PBEsol gives LaVN2F2 [Imma] an energy of formation of -2.07 eV/atom.
SevenNet-0 (machine-learned potential) predicts that LaTe3 [Cmcm] (remark: doubtful: it includes the strain energy of another functional's geometry) has an energy of formation of -1.09 eV/atom.
PBEsol gives Sc3InAlN5 [Imm2] an energy of formation of -1.41 eV/atom.
PBEsol+D3(BJ) predicts that La2OS2 [P21/c] (remark: doubtful: it includes the strain energy of another functional's geometry) has an energy of formation of -2.84 eV/atom.
PBEsol predicts that Cu4OS [P-43m] has an energy of formation of -0.21 eV/atom.
PBE predicts that Mg3Ru2 [P4132] has an energy of formation of -0.13 eV/atom.
r²SCAN predicts that Pt2Ni2Cd3Sn3 [Pm] has an energy of formation of -0.26 eV/atom.
PBE gives Zn6SeS2Te3 [P31m] an energy of formation of -0.56 eV/atom.
PET-OMAD-S (machine-learned potential) predicts that TaNb2MoAs8 [Cm] has an energy of formation of -0.50 eV/atom.
LDA predicts that LiGe2N3 [Cmc21] (remark: doubtful: it includes the strain energy of another functional's geometry) has an energy of formation of -0.72 eV/atom.
SCAN gives a 2D slab of ordered Sn0.75Ge0.25C (remark: doubtful: it includes the strain energy of another functional's geometry) an energy of formation of 1.31 eV/atom.
In the lab, PbSiO3 (alamosite, P2/c) shows a formation enthalpy of -273.83 kcal/mol. PBE+D3 predicts that PbSiO3 [Cm] (remark: doubtful: it includes the strain energy of another functional's geometry) has an energy of formation of -1.84 eV/atom.